Calculated properties

Calculations on interstitial gold in cubic BAs with HSE (remark: a lower state may be missing; a charge may not be stable; unreliable, as a larger cell changes the relaxation energy greatly; this method missed its lab check on levels) yield a relaxation energy (hole capture at charge 0) of 0.38 eV and a mean phonon energy (hole capture at charge 0) of 23 meV.
With HSE06 on r²SCAN geometries, we obtain for Ga2O3 [C2/m] (prototype: β-Ga2O3, cell: b < c < a, beta = 104°, uniaxial strain ⊥ (010), lateral cell vectors fixed) (remark: not checked against measurements; in r2SCAN an instability sets in before the peak) an ideal strength in uniaxial strain (estimated at r2SCAN's peak strain) of 33.7 GPa.
With r²SCAN on HSE06 geometries, we obtain for a selenium–hydrogen defect pair (Se_Si–H_i) in diamond cubic Si [Fd-3m] (charge 0, spin 1/2, about C3v symmetry, nucleus: Si with 1 H at 1.53 Å and 3 Si at 2.33 Å, 4.59 Å from the atom with the most spin) (remark: the cell is far too small for this state; the isotropic part lacks core polarization) an isotropic ²⁹Si hyperfine coupling a of -32.3 MHz and an axial ²⁹Si hyperfine coupling b (A∥ = a + 2b) of -0.01 MHz.
With r²SCAN on r²SCAN+rVV10 geometries, we obtain for an N atom (bonded to C and W, and to Ta of the surface) of intact adsorbed W(NtBu)2(NMe2)2 on bare cubic TaN(100), distorted (coverage 0.65 per nm²) (remark: the thin slab distorts; the surface is metastable, as it has a lower form; at best metastable, as a reacted form is lower; a bond of the surface opens) a Bader charge of N (ground state) of -1.28 e, a Bader charge of N (with the core hole, counting its charge) of -1.21 e and an adsorbate's gain of Bader electrons with the core hole (which overstates the charge transfer) of 0.84.